{"formula": "Fm-3m Pd(111) on C2/m HgCdO2(11-1), fit 2", "xc": "r2SCAN+rVV10", "remark": "this method failed a lab check: work of separation", "work of separation (WoS) [J/m²]": 1.55}
{"formula": "ML PtS2 contacted by TiTe2", "xc": "r2SCAN+rVV10 with HSE06 band edges", "remark": "this method failed a lab check: a barrier's change between two contacts, against spectra", "Schottky barrier height for electrons [eV]": 0.777, "Schottky barrier height for holes [eV]": 1.87}
{"formula": "Zn0.0625Cd0.9375Te/InSb on InSb(110)", "xc": "HSE06 with spin–orbit coupling", "valence-band offset (first layer minus the second layer) [eV]": -0.702, "calculated band gap Eg of the first layer [eV]": 1.26, "calculated band gap Eg of the second layer [eV]": 0.0771}
{"formula": "GaPO4(01−12) (berlinite structure)–Au(001) interface", "xc": "r2SCAN+rVV10", "equilibrium interfacial distance d0 [Å]": 2.05}
{"formula": "P6/mmm NdGa2(10-11) on P42/mnm TiO2(110)", "xc": "r2SCAN+rVV10", "remark": "this method failed a lab check: work of separation", "work of separation (WoS) [J/m²]": 1.35}
{"formula": "Pb-terminated PbTiO3(100) (tetragonal perovskite structure)–Co(0001) interface", "xc": "r2SCAN+rVV10", "remark": "this method failed a lab check: a work of adhesion's change between two substrates", "interfacial cleavage energy [J/m²]": 1.04, "work of adhesion (capped at twice the metal surface energy) [J/m²]": 1.04, "angle of contact [deg]": 126}
{"formula": "R-3c Al2O3(01-12) on Cmcm InI(001)", "xc": "r2SCAN+rVV10", "work of separation (WoS) [J/m²]": 0.536, "minimum atom–atom distance between film and substrate [Å]": 2.38, "interfacial dipole [eV]": -0.0966}
{"formula": "I4/mmm BaO2(001)/P21/m TiS3(001) junction", "xc": "r2SCAN+rVV10", "work of separation (WoS) [J/m²]": 0.380, "minimum atom–atom distance between film and substrate [Å]": 2.95, "interfacial dipole [eV]": -0.503}
{"formula": "R-3c Al2O3(01-12) with a Pm-3m SrMnO3(111) overlayer", "xc": "r2SCAN+rVV10 with HSE06 band edges", "valence-band offset (film minus the substrate) [eV]": 1.28, "conduction-band offset (film minus the substrate) [eV]": -4.96}
{"formula": "TiO2(110) (rutile structure)–Co(0001) interface", "xc": "r2SCAN+rVV10", "equilibrium interfacial distance d0 [Å]": 1.55}
{"formula": "P63/mmc SrIn2P2(10-10) with a Fm-3m PbS(110) overlayer", "xc": "r2SCAN+rVV10 with HSE06 band edges", "valence-band offset (film minus the substrate) [eV]": -0.927, "conduction-band offset (film minus the substrate) [eV]": -1.49}
{"formula": "R-3m MoB2(10-11)/Fm-3m SrTe(100) junction", "xc": "r2SCAN+rVV10", "minimum atom–atom distance between film and substrate [Å]": 2.57, "interfacial dipole [eV]": 1.43}
{"formula": "P63/mmc Mg(0001)/P42/mnm MgF2(101) junction", "xc": "r2SCAN+rVV10", "minimum atom–atom distance between film and substrate [Å]": 2.08, "interfacial dipole [eV]": 0.892}
{"formula": "Pnma SrGd2O4(001)/Pbam Ca2SnO4(101) junction", "xc": "r2SCAN+rVV10", "work of separation (WoS) [J/m²]": 1.56, "minimum atom–atom distance between film and substrate [Å]": 2.17, "interfacial dipole [eV]": 0.983}
{"formula": "Im-3m Ta(100)/Pbam Pb3O4(100) contact", "xc": "r2SCAN+rVV10 with HSE06 band edges", "remark": "this method failed a lab check: a barrier's change between two metals on one substrate", "Schottky barrier height for electrons [eV]": 0.265, "Schottky barrier height for holes [eV]": 1.48}
{"formula": "Fm-3m Ag(100)/I4/mmm Ba2ZnN2(001) junction", "xc": "r2SCAN+rVV10", "remark": "this method failed a lab check: work of separation", "work of separation (WoS) [J/m²]": 0.841}
{"formula": "P42/mnm MgF2(110)/I41/amd ZrSiO4(100) junction", "xc": "r2SCAN+rVV10", "work of separation (WoS) [J/m²]": 0.715, "minimum atom–atom distance between film and substrate [Å]": 2.12, "interfacial dipole [eV]": 0.782}
{"formula": "Pnma SrSnO3(001) with a Fd-3m Ge(110) overlayer, lattice match 2", "xc": "r2SCAN+rVV10 with HSE06 band edges", "valence-band offset (film minus the substrate) [eV]": 2.96, "conduction-band offset (film minus the substrate) [eV]": 0.0608}
{"formula": "Pm-3n Nb3Sn(100)/I4/mmm Ba2ZrS4(001) junction", "xc": "r2SCAN+rVV10", "minimum atom–atom distance between film and substrate [Å]": 2.37, "interfacial dipole [eV]": 1.33}
{"formula": "I41/amd TiO2(112) on R-3c Al6Ge5(10-11), fit 2", "xc": "r2SCAN+rVV10", "minimum atom–atom distance between film and substrate [Å]": 1.76, "interfacial dipole [eV]": 0.889}
{"formula": "Fm-3m KI(110)/P63mc CdSe(11-20) junction", "xc": "r2SCAN+rVV10", "work of separation (WoS) [J/m²]": 0.257, "minimum atom–atom distance between film and substrate [Å]": 3.03, "interfacial dipole [eV]": -1.05}
{"formula": "Fm-3m Au(100)/Fd-3m Ge(111) junction, lattice match 4", "xc": "r2SCAN+rVV10", "minimum atom–atom distance between film and substrate [Å]": 2.48, "interfacial dipole [eV]": 0.264}
{"formula": "P4/mmm TiAl(001)/C2/m Ga4GeO8(001) junction, lattice match 2", "xc": "r2SCAN+rVV10", "remark": "this method failed a lab check: work of separation", "work of separation (WoS) [J/m²]": 3.85}
{"formula": "I4/mmm Ba2PbO4(001)/P63/mmc MoTe2(0001) junction", "xc": "r2SCAN+rVV10", "work of separation (WoS) [J/m²]": 0.412, "minimum atom–atom distance between film and substrate [Å]": 3.54, "interfacial dipole [eV]": -0.780}